DFT results

[HSE06 on r2SCAN geometries] amorphous In-Zn-O with In:Zn = 1:1, hydroxyl's O at interstitial H (charge +1) (remark: such values missed their lab check; a learned potential made the glass; some sites aren't minima in HSE06; some sites include a lasting rearrangement of the glass): 28-site mean of the magnitude of C_Q = eQV_zz/h for O-17 = 4.77 MHz, smallest absolute ¹⁷O NQCC (C_Q) of 28 oxygen sites = 2.03 MHz, maximum absolute nuclear quadrupole coupling constant C_Q of oxygen-17 among 28 sites = 6.94 MHz, standard deviation (1σ) of the magnitude of the ¹⁷O quadrupolar coupling constant C_Q over 28 sites = 1.13 MHz, mean absolute ¹⁷O NQCC (C_Q) for the 9 sites with a first coordination shell of 2 In and 1 Zn = 4.50 MHz, magnitude of the ¹⁷O quadrupole coupling constant C_Q (e²qQ/h), mean of 8 sites bonded to 3 In = 4.78 MHz
[LAK on r2SCAN geometries] amorphous In-Ga-Zn oxide (In:Ga:Zn = 3:2:1), O atom (of those within 4 Å) whose 1s level changes most at an O vacancy holding two H (charge 0) (remark: such values missed their lab check; a learned potential made the glass; some sites include a lasting rearrangement of the glass): 8-site mean of the magnitude of C_Q = eQV_zz/h for O-17 = 2.84 MHz, smallest absolute ¹⁷O NQCC (C_Q) of 8 oxygen sites = 1.01 MHz, maximum absolute nuclear quadrupole coupling constant C_Q of oxygen-17 among 8 sites = 4.39 MHz, standard deviation (1σ) of the magnitude of the ¹⁷O quadrupolar coupling constant C_Q over 8 sites = 1.35 MHz
[HSE06 on r2SCAN geometries] amorphous In-Ga-Zn-O (In:Ga:Zn = 1:4:1), O atom (of those within 4 Å) whose 1s level changes most at interstitial H (charge -1) (remark: such values missed their lab check; a learned potential made the glass; some sites include a lasting rearrangement of the glass; most sites probably have a lower form): mean absolute ¹⁷O NQCC (C_Q) for the 3 sites with a first coordination shell of 2 In and 1 Ga = 5.71 MHz, mean absolute ¹⁷O NQCC (C_Q) for the 4 sites with a first coordination shell of 1 In and 2 Ga = 4.44 MHz, ¹⁷O NQCC magnitude abs(C_Q), averaged over the 4 sites where it is bonded to 1 In, 2 Ga and 1 Zn = 2.85 MHz
[HSE06 on r2SCAN geometries] amorphous In-Ga-O with In:Ga = 1:2, O atom (of those within 4 Å) whose 1s level changes most at an O vacancy holding one H (charge -1; with two electrons trapped on metals) (remark: such values missed their lab check; a learned potential made the glass; some sites may ionize in a larger cell; some sites aren't minima in HSE06; some sites include a lasting rearrangement of the glass; most sites are probably less stable than at charge +1): 25-site mean of the magnitude of C_Q = eQV_zz/h for O-17 = 4.77 MHz, smallest absolute ¹⁷O NQCC (C_Q) of 25 oxygen sites = 1.95 MHz, maximum absolute nuclear quadrupole coupling constant C_Q of oxygen-17 among 25 sites = 6.45 MHz, standard deviation (1σ) of the magnitude of the ¹⁷O quadrupolar coupling constant C_Q over 25 sites = 1.30 MHz, magnitude of the ¹⁷O quadrupole coupling constant C_Q (e²qQ/h), mean of 5 sites bonded to 3 Ga = 5.34 MHz, mean absolute ¹⁷O NQCC (C_Q) for the 6 sites with a first coordination shell of 2 In and 1 Ga = 5.04 MHz
[r2SCAN meta-GGA] amorphous InGaZnO4, O atom (of those within 4 Å) whose 1s level changes most at an O vacancy holding one H (charge -1; with two electrons trapped on metals) (remark: such values missed their lab check; a learned potential made the glass; most sites may ionize in a larger cell; some sites aren't minima in HSE06; some sites include a lasting rearrangement of the glass; most sites are probably less stable than at charge +1): 66-site mean of the magnitude of C_Q = eQV_zz/h for O-17 = 3.83 MHz, smallest absolute ¹⁷O NQCC (C_Q) of 66 oxygen sites = 1.22 MHz, maximum absolute nuclear quadrupole coupling constant C_Q of oxygen-17 among 66 sites = 6.32 MHz, standard deviation (1σ) of the magnitude of the ¹⁷O quadrupolar coupling constant C_Q over 66 sites = 1.24 MHz, mean absolute ¹⁷O NQCC (C_Q) for the 6 sites with a first coordination shell of 2 Ga and 1 Zn = 4.49 MHz, mean absolute ¹⁷O NQCC (C_Q) for the 5 sites with a first coordination shell of 1 Ga and 2 Zn = 3.94 MHz
[LAK on r2SCAN geometries] amorphous In-Ga-Zn oxide (In:Ga:Zn = 1:1:2), O atom (of those within 4 Å) whose 1s level changes most at an O vacancy holding one H (charge -1; with two electrons trapped on metals) (remark: such values missed their lab check; a learned potential made the glass; most sites may ionize in a larger cell; some sites include a lasting rearrangement of the glass; most sites are probably less stable than at charge +1): ¹⁷O NQCC magnitude abs(C_Q), averaged over the 3 sites where it is bonded to 1 In, 1 Ga and 2 Zn = 2.35 MHz, mean absolute ¹⁷O NQCC (C_Q) for the 3 sites with a first coordination shell of 1 In and 3 Zn = 2.09 MHz, magnitude of the ¹⁷O quadrupole coupling constant C_Q (e²qQ/h), mean of 4 sites bonded to 3 Zn = 4.41 MHz
[HSE06 on r2SCAN geometries] amorphous In-Zn-O with In:Zn = 5:1, O atom (of those within 4 Å) whose 1s level changes most at an O vacancy holding one H (charge -1; with two electrons trapped on metals) (remark: such values missed their lab check; a learned potential made the glass; most sites may ionize in a larger cell; some sites aren't minima in HSE06; most sites are probably less stable than at charge +1): 13-site mean of the magnitude of C_Q = eQV_zz/h for O-17 = 3.26 MHz, smallest absolute ¹⁷O NQCC (C_Q) of 13 oxygen sites = 0.89 MHz, maximum absolute nuclear quadrupole coupling constant C_Q of oxygen-17 among 13 sites = 5.73 MHz, standard deviation (1σ) of the magnitude of the ¹⁷O quadrupolar coupling constant C_Q over 13 sites = 1.28 MHz, magnitude of the ¹⁷O quadrupole coupling constant C_Q (e²qQ/h), mean of 4 sites bonded to 3 In = 4.11 MHz, magnitude of the ¹⁷O quadrupole coupling constant C_Q (e²qQ/h), mean of 7 sites bonded to 4 In = 2.73 MHz
[LAK on r2SCAN geometries] amorphous In-Ga-Zn-O (In:Ga:Zn = 2:1:3), O atom (of those within 4 Å) whose 1s level changes most at interstitial H (charge -1) (remark: such values missed their lab check; a learned potential made the glass; some sites aren't minima in HSE06; some sites include a lasting rearrangement of the glass; most sites probably have a lower form): 28-site mean of the magnitude of C_Q = eQV_zz/h for O-17 = 3.48 MHz, smallest absolute ¹⁷O NQCC (C_Q) of 28 oxygen sites = 0.91 MHz, maximum absolute nuclear quadrupole coupling constant C_Q of oxygen-17 among 28 sites = 5.51 MHz, standard deviation (1σ) of the magnitude of the ¹⁷O quadrupolar coupling constant C_Q over 28 sites = 1.13 MHz, mean absolute ¹⁷O NQCC (C_Q) for the 3 sites with a first coordination shell of 1 Ga and 3 Zn = 2.84 MHz, mean absolute ¹⁷O NQCC (C_Q) for the 3 sites with a first coordination shell of 2 In and 1 Ga = 4.47 MHz
[LAK on r2SCAN geometries] amorphous In-Zn-O with In:Zn = 2:1, hydroxyl's O at an O vacancy holding two H (charge +2) (remark: such values missed their lab check; a learned potential made the glass; some sites include a lasting rearrangement of the glass): 8-site mean of the magnitude of C_Q = eQV_zz/h for O-17 = 5.59 MHz, smallest absolute ¹⁷O NQCC (C_Q) of 8 oxygen sites = 3.17 MHz, maximum absolute nuclear quadrupole coupling constant C_Q of oxygen-17 among 8 sites = 6.61 MHz, standard deviation (1σ) of the magnitude of the ¹⁷O quadrupolar coupling constant C_Q over 8 sites = 1.22 MHz
[LAK on r2SCAN geometries] amorphous In-Ga-Zn oxide (In:Ga:Zn = 10:1:1), hydroxyl's O at interstitial H (charge -1; with two electrons trapped on metals) (remark: such values missed their lab check; a learned potential made the glass; most sites may ionize in a larger cell; some sites aren't minima in HSE06; most sites include a lasting rearrangement of the glass; most sites are probably less stable than at charge +1): mean absolute ¹⁷O NQCC (C_Q) for the 8 sites with a first coordination shell of 2 In and 1 Zn = 5.78 MHz, magnitude of the ¹⁷O quadrupole coupling constant C_Q (e²qQ/h), mean of 10 sites bonded to 3 In = 5.71 MHz
[LAK on r2SCAN geometries] amorphous In-Ga-Zn-O (In:Ga:Zn = 4:2:3), O atom (of those within 4 Å) whose 1s level changes most at interstitial H (charge -1) (remark: such values missed their lab check; a learned potential made the glass; some sites include a lasting rearrangement of the glass; most sites probably have a lower form): 24-site mean of the magnitude of C_Q = eQV_zz/h for O-17 = 3.28 MHz, smallest absolute ¹⁷O NQCC (C_Q) of 24 oxygen sites = 1.33 MHz, maximum absolute nuclear quadrupole coupling constant C_Q of oxygen-17 among 24 sites = 5.21 MHz, standard deviation (1σ) of the magnitude of the ¹⁷O quadrupolar coupling constant C_Q over 24 sites = 1.19 MHz